DFT results

According to GW (G₀W₀@HSE06), rhombohedral InAlO3 [R3c] ((10-10) in-plane biaxial strain of -3%, no out-of-plane cell relaxation) has a computed minimum direct band gap of 5.074 eV.